Relaxed structures from a DFT study of Ti on Zn's site in Zn4SeS3 (P-43m)

They can include metastable forms and reference structures, such as a clean host or a free molecule. Learned potentials proposed many of the starting structures, and made any amorphous part.

A periodic cell (S18Se6TiZn23, net moment 2 μB), relaxed in HSE06 with forces of up to 0.23 eV/Å left:
48
Lattice="-5.4591 -5.4591 5.4591 -5.4591 5.4591 5.4591 -5.4591 0 -10.9182" pbc="T T T"
Zn -6.881 1.407 -6.846
S -8.137 -2.666 -5.525
Se -5.439 0.013 -5.479
S -8.203 2.73 -5.449
Zn -6.835 -1.374 -4.072
Zn -9.518 1.39 -4.061
Ti -9.491 -4.037 -4.04
S -10.976 -2.671 -2.685
S -5.468 -2.722 -2.722
S -8.187 -0.006 -2.73
S -2.735 -0.006 -2.746
S -10.907 2.734 -2.746
S -5.437 2.708 -2.729
Zn -6.837 -4.067 -1.378
Zn -9.53 -1.375 -1.379
Zn -4.055 -1.4 -1.401
Zn -12.294 1.407 -1.421
Zn -6.855 1.393 -1.401
Zn -9.506 4.028 -1.38
S -8.182 -2.721 -0.01
Se -10.924 0.015 0.023
Se -5.458 -0.01 -0.007
S -8.183 2.704 0.019
Zn -9.502 -4.059 1.385
Zn -12.294 -1.431 1.405
Zn -6.862 -1.395 1.398
Zn -9.523 1.401 1.423
Zn -4.056 1.4 1.374
Zn -6.854 4.05 1.404
S -5.47 -2.723 2.732
S -8.191 -0.005 2.735
S -2.724 0.017 2.708
S -5.452 2.707 2.72
S -13.59 -0.064 2.781
Zn -6.87 -4.067 4.046
Zn -4.06 -1.37 4.028
Zn -4.067 4.048 4.049
Zn -9.52 -1.402 4.061
Zn -6.86 1.396 4.062
Se -5.484 5.435 5.43
S -8.179 -2.725 5.451
Se -10.908 -0.01 5.476
Se -5.46 -0.004 5.456
S -8.203 2.713 5.461
Zn -6.869 4.049 6.847
Zn -6.886 -1.371 6.861
Zn -9.533 1.403 6.872
S -8.201 0.017 8.199

A periodic cell (S18Se6TiZn23, charge -2, net moment 2 μB), relaxed in HSE06:
48
Lattice="-5.4591 -5.4591 5.4591 -5.4591 5.4591 5.4591 -5.4591 0 -10.9182" pbc="T T T"
Zn -6.823 -1.358 -9.504
Zn -6.855 1.32 -6.763
S -8.109 -2.7 -5.675
S -8.196 2.749 -5.483
Se -10.865 -5.393 -5.408
Se -10.898 0.001 -5.444
Se -5.559 -0.113 -5.334
Zn -4.103 1.316 -4.055
Zn -9.512 1.475 -4.057
Ti -9.323 -3.88 -3.879
Zn -7.249 -1.805 -3.688
S -11.133 -2.701 -2.679
S -2.688 0.005 -2.693
S -8.172 0.186 -2.719
S -10.924 2.747 -2.725
Zn -7.274 -3.691 -1.817
Zn -9.131 -1.826 -1.832
Zn -14.979 -1.357 -1.388
Zn -4.001 -1.391 -1.37
Zn -12.224 1.307 -1.414
Zn -6.839 1.491 -1.38
Zn -9.565 4.043 -1.291
Se -10.794 -0.112 -0.107
Se -5.46 0.007 0.003
S -8.161 2.734 0.07
S -8.202 -2.747 0.174
Zn -12.22 -1.413 1.337
Zn -6.864 -1.384 1.435
Zn -9.528 1.324 1.354
Zn -4.068 1.43 1.39
Zn -6.804 4.136 1.367
S -10.864 -2.726 2.741
S -5.455 -2.725 2.727
S -2.742 0.03 2.705
S -10.733 2.715 2.744
S -5.452 2.76 2.737
S -13.595 -0.229 2.781
S -8.159 0.017 2.769
Zn -4.061 -1.377 4.007
Zn -6.837 -4.048 4.083
Zn -9.576 -1.317 4.091
Zn -6.841 1.423 4.078
S -8.223 -2.707 5.427
Se -11.02 0.12 5.361
S -8.15 2.742 5.505
Zn -6.926 -1.376 6.839
Zn -9.577 1.375 6.803
S -8.224 0.026 8.159

A periodic cell (S18Se6TiZn23, charge -4), relaxed in HSE06:
48
Lattice="-5.4591 -5.4591 5.4591 -5.4591 5.4591 5.4591 -5.4591 0 -10.9182" pbc="T T T"
Zn -6.747 -1.318 -9.474
Zn -6.873 1.272 -6.77
S -8.12 -2.754 -5.764
S -8.217 2.713 -5.501
Se -10.869 -0.027 -5.411
Se -10.778 -5.306 -5.321
Se -5.554 -0.122 -5.311
Zn -9.456 1.447 -3.999
Ti -9.187 -3.692 -3.731
Zn -7.349 -1.854 -3.675
S -11.279 -2.769 -2.729
S -2.641 0.042 -2.663
S -10.929 2.702 -2.718
S -8.087 0.277 -2.634
Zn -7.381 -3.677 -1.894
Zn -9.205 -1.862 -1.895
Zn -12.251 1.255 -1.43
Zn -3.929 -1.371 -1.342
Zn -14.985 -1.318 -1.335
Zn -6.792 1.589 -1.347
Zn -9.577 4.042 -1.304
Se -10.772 -0.118 -0.11
Se -5.433 0.036 0.024
S -8.153 2.771 0.112
S -8.15 -2.689 0.236
Zn -12.245 -1.418 1.306
Zn -9.515 -4.113 1.371
Zn -9.558 1.375 1.389
Zn -4.044 1.448 1.405
Zn -6.791 4.16 1.391
Zn -6.861 -1.344 1.481
S -10.829 -2.691 2.714
S -5.46 -2.723 2.719
S -13.646 -0.321 2.725
S -2.77 -0.006 2.695
S -8.135 0.078 2.803
S -10.656 2.766 2.82
S -5.435 2.781 2.766
Zn -4.059 -1.424 4.008
Zn -6.779 -4.049 4.124
Zn -9.578 -1.277 4.057
Zn -6.799 1.431 4.137
S -8.257 -2.709 5.371
Se -11.026 0.133 5.351
S -8.091 2.771 5.559
Zn -6.966 -1.415 6.811
Zn -9.579 1.397 6.794
S -8.258 -0.001 8.121

A periodic cell (S18Se6TiZn23, charge -4, net moment 4 μB), relaxed in HSE06:
48
Lattice="-5.4591 -5.4591 5.4591 -5.4591 5.4591 5.4591 -5.4591 0 -10.9182" pbc="T T T"
Zn -6.763 -1.313 -9.501
Zn -9.495 -1.419 -6.876
Zn -6.862 1.3 -6.754
S -8.082 -2.738 -5.735
S -8.207 2.751 -5.482
Se -10.873 -0.006 -5.414
Se -10.806 -5.32 -5.346
Se -5.553 -0.121 -5.306
Zn -4.074 1.331 -4.074
Zn -9.479 1.479 -4.027
Ti -9.266 -3.744 -3.816
Zn -7.321 -1.832 -3.703
S -11.218 -2.742 -2.669
S -2.662 0.027 -2.682
S -8.128 0.235 -2.676
S -10.919 2.735 -2.73
Zn -7.355 -3.689 -1.88
Zn -9.202 -1.83 -1.864
Zn -3.966 -1.387 -1.367
Zn -12.222 1.285 -1.414
Zn -6.815 1.548 -1.361
Zn -14.994 -1.311 -1.334
Zn -9.563 4.061 -1.309
Se -10.761 -0.125 -0.104
Se -5.433 0.019 0.008
S -8.156 2.749 0.104
S -8.172 -2.72 0.191
Zn -12.245 -1.393 1.341
Zn -9.55 1.352 1.377
Zn -4.036 1.443 1.398
Zn -6.793 4.137 1.39
Zn -6.86 -1.36 1.453
S -10.825 -2.71 2.741
S -5.459 -2.71 2.728
S -2.755 0.016 2.701
S -5.427 2.768 2.746
S -13.631 -0.267 2.751
S -8.143 0.051 2.791
S -10.719 2.738 2.779
Zn -6.783 -4.054 4.127
Zn -9.563 -1.296 4.087
Zn -6.802 1.436 4.125
S -8.222 -2.698 5.409
Se -11.024 0.126 5.368
S -8.135 2.758 5.537
Zn -9.578 1.392 6.816
Zn -6.917 -1.405 6.858
S -8.24 0.025 8.151

A periodic cell (S18Se6TiZn23, charge -3, net moment 3 μB), relaxed in HSE06 with forces of up to 0.14 eV/Å left:
48
Lattice="-5.4591 -5.4591 5.4591 -5.4591 5.4591 5.4591 -5.4591 0 -10.9182" pbc="T T T"
Zn -6.782 -1.331 -9.518
Zn -6.86 1.303 -6.767
S -8.092 -2.715 -5.728
S -8.199 2.745 -5.484
Se -10.806 -5.342 -5.357
Se -10.888 -0.022 -5.434
Se -5.569 -0.132 -5.326
Zn -4.096 1.308 -4.077
Zn -9.506 1.488 -4.054
Ti -9.3 -3.747 -3.834
Zn -7.289 -1.819 -3.705
S -11.197 -2.694 -2.656
S -2.68 0.001 -2.692
S -8.16 0.218 -2.71
S -10.919 2.744 -2.732
Zn -7.346 -3.689 -1.882
Zn -9.162 -1.818 -1.846
Zn -3.99 -1.405 -1.37
Zn -14.99 -1.331 -1.353
Zn -12.222 1.292 -1.418
Zn -6.832 1.514 -1.377
Zn -9.553 4.066 -1.312
Se -10.775 -0.125 -0.113
Se -5.454 0.004 0
S -8.168 2.729 0.085
S -8.183 -2.751 0.178
Zn -12.236 -1.395 1.342
Zn -6.866 -1.39 1.442
Zn -9.548 1.327 1.362
Zn -4.064 1.429 1.391
Zn -6.797 4.126 1.37
S -10.842 -2.735 2.728
S -5.463 -2.735 2.726
S -13.627 -0.245 2.74
S -2.746 0.021 2.69
S -5.449 2.754 2.75
S -8.162 0.015 2.777
S -10.737 2.712 2.765
Zn -4.046 -1.399 4.001
Zn -6.806 -4.088 4.105
Zn -9.584 -1.323 4.094
Zn -6.832 1.406 4.093
S -8.223 -2.723 5.407
Se -11.025 0.125 5.361
S -8.138 2.738 5.516
Zn -6.942 -1.395 6.841
Zn -9.576 1.371 6.806
S -8.232 0.021 8.156

A periodic cell (S18Se6TiZn23, charge -1, net moment 3 μB), relaxed in HSE06:
48
Lattice="-5.4591 -5.4591 5.4591 -5.4591 5.4591 5.4591 -5.4591 0 -10.9182" pbc="T T T"
Zn -6.823 -1.369 -9.534
Zn -6.896 1.358 -6.827
S -8.104 -2.672 -5.601
Se -10.916 -0.014 -5.459
S -8.214 2.721 -5.473
Se -10.86 -5.388 -5.398
Se -5.476 -0.032 -5.432
Zn -9.521 1.413 -4.059
Zn -6.93 -1.485 -3.995
Ti -9.317 -3.893 -3.843
S -11.089 -2.666 -2.664
S -2.695 -0.008 -2.713
S -8.178 0.051 -2.733
S -10.926 2.717 -2.742
S -5.419 2.7 -2.729
Zn -7.038 -3.927 -1.577
Zn -9.43 -1.522 -1.515
Zn -4.028 -1.398 -1.39
Zn -12.287 1.35 -1.432
Zn -6.854 1.424 -1.4
Zn -9.54 3.992 -1.349
Se -10.87 -0.048 -0.044
Se -5.459 -0.005 -0.001
S -8.173 2.701 0.045
S -8.193 -2.724 0.076
Zn -9.507 -4.104 1.406
Zn -12.261 -1.463 1.357
Zn -6.861 -1.389 1.426
Zn -9.524 1.357 1.396
Zn -4.069 1.418 1.386
Zn -6.828 4.093 1.369
S -5.467 -2.731 2.728
S -2.744 0.008 2.694
S -10.846 2.737 2.724
S -5.458 2.748 2.728
S -13.571 -0.216 2.795
S -8.18 0.005 2.757
Zn -4.058 -1.389 4.017
Zn -6.836 -4.07 4.088
Zn -9.563 -1.362 4.072
Zn -6.847 1.412 4.068
S -8.218 -2.718 5.431
Se -10.985 0.081 5.39
S -8.168 2.738 5.477
Zn -6.926 -1.377 6.844
Zn -9.56 1.399 6.825
S -8.238 0.016 8.168
Zn -9.546 -1.366 9.542

A periodic cell (S18Se6TiZn23, charge +2), relaxed in DD-RSH-CAM with forces of up to 0.23 eV/Å left:
48
Lattice="-5.4591 -5.4591 5.4591 -5.4591 5.4591 5.4591 -5.4591 0 -10.9182" pbc="T T T"
Zn -6.914 1.336 -6.811
Se -10.913 0.01 -5.457
Se -5.457 -0.001 -5.454
S -8.191 2.732 -5.463
Se -10.88 -5.421 -5.424
S -8.214 -2.76 -5.433
Zn -9.516 1.392 -4.058
Ti -9.494 -4.048 -4.047
Zn -6.808 -1.358 -3.985
S -10.881 -2.767 -2.763
S -8.186 0.013 -2.728
S -2.719 -0.003 -2.712
S -10.92 2.734 -2.735
S -5.462 2.731 -2.722
Zn -12.269 1.335 -1.46
Zn -6.8 -3.993 -1.351
Zn -9.442 -1.365 -1.354
Zn -4.058 -1.386 -1.386
Zn -6.846 1.404 -1.386
Zn -9.562 4.003 -1.343
S -8.193 -2.745 0.017
Se -10.905 -0.001 -0.007
Se -5.466 -0.004 0.003
S -8.173 2.739 -0.003
Zn -9.516 -4.064 1.431
Zn -12.256 -1.453 1.351
Zn -6.861 -1.389 1.401
Zn -1.451 -1.437 1.447
Zn -9.484 1.399 1.399
Zn -4.101 1.405 1.402
Zn -6.858 4.076 1.403
S -5.454 -2.749 2.711
S -13.675 0.026 2.698
S -8.18 0 2.731
S -2.743 -0.001 2.728
S -10.893 2.724 2.722
S -5.47 2.749 2.745
Zn -6.911 -3.995 4.013
Zn -9.514 -1.389 4.045
Zn -4.134 -1.368 4.008
Zn -6.864 1.401 4.053
Se -10.923 -0.012 5.442
S -8.209 -2.742 5.465
S -8.171 2.744 5.452
Zn -6.91 -1.362 6.782
Zn -9.522 1.404 6.815
S -8.195 -0.001 8.17
Zn -9.472 -1.439 9.468

A periodic cell (S18Se6TiZn23, charge +1, net moment 1 μB), relaxed in DD-RSH-CAM:
48
Lattice="-5.4591 -5.4591 5.4591 -5.4591 5.4591 5.4591 -5.4591 0 -10.9182" pbc="T T T"
Zn -6.883 1.376 -6.845
S -8.183 -2.688 -5.467
Se -5.443 0.013 -5.469
S -8.189 2.725 -5.467
Se -10.908 5.445 -5.442
Zn -9.519 1.395 -4.062
Ti -9.476 -4.044 -4.024
Zn -6.82 -1.356 -4.032
S -10.924 -2.691 -2.735
S -8.184 0.013 -2.729
S -2.716 -0.006 -2.716
S -10.924 2.727 -2.733
S -5.446 2.715 -2.725
Zn -6.824 -4.034 -1.375
Zn -9.485 -1.363 -1.369
Zn -4.06 -1.394 -1.393
Zn -12.302 1.377 -1.428
Zn -6.847 1.4 -1.39
Zn -9.542 4.008 -1.36
S -8.189 -2.736 -0.002
Se -10.921 0.009 0.003
Se -5.46 -0.006 0.002
S -8.179 2.722 0.008
Zn -9.499 -4.067 1.413
Zn -12.267 -1.455 1.368
Zn -6.86 -1.395 1.398
Zn -1.433 -1.425 1.415
Zn -9.506 1.397 1.408
Zn -4.078 1.403 1.393
Zn -6.857 4.063 1.403
S -5.462 -2.739 2.722
S -13.63 -0.052 2.734
S -8.187 -0.004 2.729
S -2.732 0.006 2.721
S -10.913 2.731 2.723
S -5.463 2.732 2.732
Zn -6.874 -4.037 4.049
Zn -4.101 -1.366 4.019
Zn -4.046 4.038 4.033
Zn -9.514 -1.398 4.051
Zn -6.865 1.401 4.053
Se -10.922 -0.013 5.45
S -8.196 -2.735 5.46
Se -5.462 0.011 5.456
S -8.19 2.728 5.453
Zn -6.9 -1.361 6.82
Zn -9.531 1.402 6.838
S -8.204 0.009 8.186

A periodic cell (S18Se6TiZn23, net moment 2 μB), relaxed in DD-RSH-CAM with forces of up to 0.23 eV/Å left:
48
Lattice="-5.4591 -5.4591 5.4591 -5.4591 5.4591 5.4591 -5.4591 0 -10.9182" pbc="T T T"
Zn -6.88 1.407 -6.846
S -8.136 -2.664 -5.526
Se -5.437 0.016 -5.481
S -8.203 2.731 -5.448
Zn -6.833 -1.372 -4.073
Zn -9.518 1.388 -4.061
Ti -9.493 -4.04 -4.042
S -10.976 -2.669 -2.684
S -5.469 -2.722 -2.722
S -8.187 -0.007 -2.73
S -2.735 -0.007 -2.746
S -10.905 2.735 -2.747
S -5.437 2.707 -2.729
Zn -6.836 -4.068 -1.377
Zn -9.531 -1.373 -1.377
Zn -4.056 -1.4 -1.401
Zn -12.294 1.408 -1.421
Zn -6.856 1.393 -1.402
Zn -9.506 4.027 -1.38
S -8.182 -2.721 -0.011
Se -10.927 0.017 0.025
Se -5.459 -0.01 -0.007
S -8.182 2.703 0.02
Zn -9.501 -4.059 1.385
Zn -12.294 -1.431 1.405
Zn -6.862 -1.395 1.398
Zn -9.523 1.4 1.424
Zn -4.057 1.4 1.373
Zn -6.853 4.05 1.404
S -5.471 -2.722 2.733
S -8.191 -0.005 2.735
S -2.723 0.018 2.706
S -5.453 2.706 2.719
S -13.588 -0.064 2.783
Zn -6.871 -4.066 4.045
Zn -4.06 -1.37 4.027
Zn -4.067 4.047 4.048
Zn -9.52 -1.402 4.061
Zn -6.859 1.395 4.062
Se -5.488 5.432 5.426
S -8.179 -2.725 5.45
Se -10.906 -0.011 5.478
Se -5.46 -0.005 5.457
S -8.204 2.712 5.461
Zn -6.869 4.048 6.846
Zn -6.886 -1.371 6.861
Zn -9.534 1.403 6.872
S -8.202 0.018 8.2

A periodic cell (S18Se6TiZn23, charge -1, net moment 3 μB), relaxed in DD-RSH-CAM:
48
Lattice="-5.4591 -5.4591 5.4591 -5.4591 5.4591 5.4591 -5.4591 0 -10.9182" pbc="T T T"
Zn -6.824 -1.367 -9.528
Zn -6.894 1.351 -6.823
S -8.105 -2.679 -5.607
Se -10.913 -0.013 -5.457
S -8.214 2.723 -5.479
Se -10.862 -5.389 -5.4
Se -5.483 -0.042 -5.422
Zn -9.52 1.42 -4.059
Zn -6.937 -1.495 -3.98
Zn -4.049 1.347 -4.047
Ti -9.329 -3.902 -3.857
S -11.092 -2.673 -2.668
S -2.689 -0.008 -2.706
S -8.178 0.064 -2.732
S -10.929 2.718 -2.74
S -5.415 2.701 -2.728
Zn -7.044 -3.914 -1.582
Zn -9.416 -1.531 -1.521
Zn -4.024 -1.398 -1.386
Zn -12.284 1.34 -1.434
Zn -6.854 1.433 -1.399
Zn -9.542 3.989 -1.345
Se -10.862 -0.059 -0.053
Se -5.461 -0.004 -0.002
S -8.195 -2.727 0.091
S -8.171 2.702 0.051
Zn -12.257 -1.467 1.353
Zn -6.86 -1.387 1.429
Zn -9.521 1.349 1.392
Zn -4.072 1.421 1.385
Zn -6.826 4.099 1.367
S -5.465 -2.73 2.729
S -2.747 0.011 2.693
S -10.831 2.734 2.725
S -5.458 2.753 2.728
S -13.576 -0.219 2.789
S -8.176 0.007 2.761
Zn -4.059 -1.388 4.017
Zn -6.836 -4.063 4.09
Zn -9.566 -1.355 4.071
Zn -6.844 1.415 4.07
S -8.222 -2.714 5.429
Se -10.995 0.092 5.38
S -8.162 2.74 5.482
Zn -6.927 -1.377 6.841
Zn -9.564 1.402 6.819
S -8.242 0.018 8.162
Zn -9.543 -1.365 9.539

A periodic cell (S18Se6TiZn23, charge -2, net moment 2 μB), relaxed in DD-RSH-CAM with forces of up to 0.11 eV/Å left:
48
Lattice="-5.4591 -5.4591 5.4591 -5.4591 5.4591 5.4591 -5.4591 0 -10.9182" pbc="T T T"
Zn -6.828 -1.357 -9.497
Zn -6.854 1.313 -6.757
S -8.102 -2.709 -5.672
S -8.195 2.754 -5.489
Se -10.88 -5.403 -5.42
Se -10.895 0.003 -5.443
Se -5.574 -0.133 -5.318
Zn -9.515 1.486 -4.06
Zn -4.111 1.3 -4.045
Ti -9.339 -3.899 -3.894
Zn -7.223 -1.782 -3.693
S -11.131 -2.708 -2.677
S -2.684 0.003 -2.686
S -8.174 0.198 -2.721
S -10.927 2.751 -2.722
Zn -7.25 -3.701 -1.792
Zn -9.139 -1.799 -1.804
Zn -14.977 -1.356 -1.395
Zn -4 -1.394 -1.368
Zn -12.221 1.297 -1.419
Zn -6.838 1.498 -1.38
Zn -9.565 4.039 -1.286
Se -10.779 -0.133 -0.125
Se -5.463 0.005 0
S -8.159 2.734 0.077
S -8.21 -2.757 0.188
Zn -12.216 -1.418 1.334
Zn -9.52 1.309 1.345
Zn -6.864 -1.386 1.436
Zn -4.071 1.434 1.387
Zn -6.805 4.144 1.363
S -10.859 -2.725 2.742
S -5.453 -2.722 2.728
S -2.746 0.036 2.705
S -10.719 2.705 2.738
S -5.454 2.767 2.73
S -13.596 -0.233 2.78
S -8.152 0.019 2.772
Zn -4.054 -1.38 4.013
Zn -6.842 -4.037 4.082
Zn -9.581 -1.306 4.087
Zn -6.837 1.429 4.078
Se -11.038 0.138 5.343
S -8.231 -2.697 5.425
S -8.147 2.742 5.507
Zn -6.922 -1.378 6.84
Zn -9.585 1.381 6.794
S -8.23 0.03 8.148

A periodic cell (S18Se6TiZn23, charge -4), relaxed in DD-RSH-CAM:
48
Lattice="-5.4591 -5.4591 5.4591 -5.4591 5.4591 5.4591 -5.4591 0 -10.9182" pbc="T T T"
Zn -6.738 -1.307 -9.47
Zn -6.869 1.259 -6.765
S -8.121 -2.776 -5.757
S -8.218 2.71 -5.508
Se -10.865 -0.027 -5.41
Se -10.768 -5.29 -5.309
Se -5.571 -0.146 -5.291
Zn -4.061 1.331 -4.085
Zn -9.454 1.446 -3.997
Ti -9.185 -3.695 -3.73
Zn -7.333 -1.844 -3.685
S -11.27 -2.785 -2.733
S -2.636 0.044 -2.654
S -10.933 2.697 -2.715
S -8.084 0.276 -2.627
Zn -7.368 -3.694 -1.88
Zn -9.213 -1.852 -1.882
Zn -12.25 1.239 -1.437
Zn -3.932 -1.369 -1.338
Zn -14.986 -1.308 -1.329
Zn -6.788 1.595 -1.342
Zn -9.581 4.038 -1.301
Se -10.758 -0.14 -0.13
Se -5.432 0.041 0.027
S -8.155 2.774 0.118
S -8.156 -2.694 0.238
Zn -12.245 -1.423 1.297
Zn -9.562 1.365 1.38
Zn -4.041 1.458 1.41
Zn -6.791 4.17 1.387
Zn -6.863 -1.338 1.477
S -10.828 -2.69 2.709
S -5.463 -2.719 2.716
S -13.657 -0.323 2.713
S -2.775 -0.007 2.696
S -8.134 0.088 2.803
S -10.657 2.76 2.82
S -5.436 2.794 2.766
Zn -4.054 -1.431 4.017
Zn -9.585 -1.265 4.049
Zn -6.774 -4.042 4.134
Zn -6.794 1.437 4.138
Se -11.047 0.152 5.33
S -8.267 -2.699 5.364
S -8.084 2.779 5.562
Zn -6.96 -1.421 6.811
Zn -9.586 1.406 6.781
S -8.268 -0.002 8.106

A periodic cell (S18Se6TiZn23, charge -4, net moment 4 μB), relaxed in DD-RSH-CAM with forces of up to 0.11 eV/Å left:
48
Lattice="-5.4591 -5.4591 5.4591 -5.4591 5.4591 5.4591 -5.4591 0 -10.9182" pbc="T T T"
Zn -6.829 -1.294 -9.478
Zn -6.987 1.202 -6.688
Zn -9.598 -1.628 -6.613
S -7.902 -2.855 -5.755
S -8.2 2.796 -5.469
Se -10.825 -5.354 -5.354
Se -10.895 0.104 -5.435
Se -5.573 -0.143 -5.258
Zn -12.13 -1.594 -4.15
Zn -4.101 1.342 -4.043
Zn -9.501 1.553 -4.046
Ti -9.365 -3.58 -3.911
Zn -7.293 -1.732 -3.756
S -2.697 0.014 -2.669
S -8.132 0.316 -2.686
S -10.914 2.788 -2.731
S -11.226 -2.83 -2.488
Zn -7.383 -3.634 -1.915
Zn -9.208 -1.737 -1.845
Zn -12.136 1.177 -1.546
Zn -4.041 -1.392 -1.377
Zn -14.962 -1.288 -1.378
Zn -6.81 1.595 -1.352
Zn -9.561 4.108 -1.318
Se -10.702 -0.155 -0.119
Se -5.473 0.034 0.01
S -8.161 2.802 0.095
S -8.175 -2.758 0.186
Zn -12.235 -1.355 1.349
Zn -9.501 1.339 1.358
Zn -6.788 4.198 1.369
Zn -6.843 -1.401 1.454
Zn -4.037 1.397 1.452
S -5.446 -2.767 2.725
S -13.69 -0.171 2.682
S -10.742 2.695 2.746
S -5.431 2.815 2.71
S -10.823 -2.658 2.752
S -2.866 -0.091 2.802
S -8.108 0.052 2.791
Zn -6.791 -4.063 4.133
Zn -9.525 -1.28 4.128
Zn -6.809 1.534 4.108
Se -11.016 0.164 5.337
S -8.23 -2.745 5.435
S -8.177 2.793 5.527
Zn -9.528 1.347 6.822
S -8.146 -0.084 8.045

A periodic cell (S18Se6TiZn23, charge -3, net moment 3 μB), relaxed in DD-RSH-CAM:
48
Lattice="-5.4591 -5.4591 5.4591 -5.4591 5.4591 5.4591 -5.4591 0 -10.9182" pbc="T T T"
Zn -6.786 -1.323 -9.512
Zn -6.855 1.291 -6.765
S -8.092 -2.727 -5.724
S -8.203 2.74 -5.497
Se -10.821 -5.343 -5.366
Se -10.888 -0.01 -5.442
Se -5.567 -0.146 -5.314
Zn -4.099 1.296 -4.056
Zn -9.506 1.49 -4.054
Ti -9.303 -3.76 -3.831
Zn -7.262 -1.802 -3.713
S -11.197 -2.701 -2.659
S -2.678 -0.006 -2.678
S -8.159 0.218 -2.71
S -10.929 2.74 -2.734
Zn -7.324 -3.705 -1.857
Zn -9.175 -1.799 -1.816
Zn -3.993 -1.409 -1.364
Zn -14.987 -1.323 -1.355
Zn -12.226 1.279 -1.425
Zn -6.832 1.516 -1.378
Zn -9.553 4.051 -1.312
Se -10.771 -0.137 -0.118
Se -5.462 0.002 0
S -8.156 2.735 0.089
S -8.196 -2.762 0.189
Zn -12.238 -1.409 1.337
Zn -6.868 -1.393 1.438
Zn -9.533 1.319 1.355
Zn -4.068 1.435 1.388
Zn -6.798 4.136 1.372
S -10.845 -2.73 2.734
S -5.461 -2.728 2.729
S -13.62 -0.255 2.746
S -2.755 0.027 2.69
S -5.444 2.767 2.745
S -8.149 0.02 2.776
S -10.725 2.702 2.758
Zn -4.042 -1.399 4.006
Zn -6.812 -4.074 4.107
Zn -9.582 -1.313 4.082
Zn -6.828 1.42 4.088
Se -11.036 0.126 5.343
S -8.234 -2.71 5.408
S -8.13 2.744 5.519
Zn -6.937 -1.392 6.835
Zn -9.586 1.383 6.794
S -8.243 0.023 8.136
